First-principles data

- CaZn2P2 (space group P-3m1): PET-OMat-S (machine-learned potential) formation energy -0.71 eV/atom